Calculated properties

ordered KNa<sub>0.5</sub>Li<sub>0.5</sub>Te (P-4m2), neutral lithium-on-sodium antisite defect (Li<sub>Na</sub>), pure-element reservoirs, 48-atom supercell
functional: HSE06
remark: doubtful: it includes the strain energy of another functional's geometry
E<sub>f</sub>: -0.36 eV